Calculated properties

Compound; Space group; Case; Theory; Theoretical min. direct gap [eV]
K3Rb3H4Cl2; C2; -; DFT (PBEsol); 3.609
SbNS2Cl6; Immm; at 8 GPa; DD-RSH-CAM; 2.660
C4F4S3; P-1; -; DD-RSH-CAM; 5.289
strontium lead telluride (Sr4PbTe5); I4/mmm; -; HSE06 hybrid DFT; 1.881